Calculated properties

According to PW6B95-D3(BJ)//ωB97X-D3(BJ), the insertion reaction B(CH3)3 + SiHCl → CH3B(CH3)SiHClCH3 in the gas phase has an enthalpy of reaction at 298 K of -169.0 kJ/mol.